DFT results

bare Pnma-NiSi(010) (shortest cell edge along b), surface Si atom (bonded to 4 Ni and Si, and to Si of the adsorbate; 0.2 Å above the adsorbate-free surface's top heavy atom) beside reacted SiMe3(NHSiMe3) (split into C3H9Si (on Si) and C3H10NSi (on Si)), adsorbed at an areal density of 0.44/nm² | r2SCAN+rVV10 (remark: the thin slab distorts; the surface is metastable, as it has a lower form; other products may be lower) | minimum Si–Ni bond length: 2.29 Å | max. Si-Ni bond distance: 2.46 Å | interatomic distance between bonded Si atoms: 2.49 Å | d(Si–Si) to the adsorbate: 2.37 Å